Simulation summary

- Rb2NaRhF6 [Fm-3m], (110) surface, 12.0 Å film: DFT (LDA) electron affinity 3.6 eV
- NiLaSb [P63/mmc, hexagonal], (11-20)-oriented surface, 6.5 Å thin film: DFT-PBEsol electron affinity 3.6 eV
- Al3GaInP5 [Imm2, orthorhombic], (010)-oriented surface, 7.8 Å thin film: DFT-PBEsol electron affinity 4.3 eV
- NbS2H, Te-on-S substitution (Te_S) in a sheet, substitution level 1/18: DFT-PBEsol (remark: doubtful) electron affinity 4.3 eV
- ordered SnS0.5Se1.5 [Cm, monoclinic], two-dimensional structure, 1-layer: HLE16 (remark: doubtful) electron affinity 6.2 eV
- Sb2Se3, Te-on-Se substitution (Te_Se) (site 1 of 2) in a sheet, substitution level 1/18: hybrid DFT (HSE06) (remark: doubtful: the result may have an error that comes from the set-up or the analysis) electron affinity 3.7 eV
- Sn3Zr2S7Se3 [Cm, monoclinic], two-dimensional structure, 2L: TM electron affinity 5.3 eV
- ordered Cd0.2Zn0.8Te [I-4, tetragonal], (100)-oriented surface, 19.4 Å thin film: DFT-PBEsol electron affinity 4.1 eV
- LuO2 [C2/m, monoclinic], (010)-oriented surface, 5.3 Å thin film: optB88-vdW electron affinity 2.0 eV
- LiSrBi [P4/nmm], (100) surface, 4.8 Å film: MVS electron affinity 1.9 eV
- PbGe2Br6, neutral Pb-on-Ge antisite in a sheet, 27-atom cell: hybrid DFT (HSE06) electron affinity 3.9 eV
- ScGe2Sb3Te8 [Cm, monoclinic], two-dimensional structure, 1-layer: HSE12 (remark: doubtful) electron affinity 4.4 eV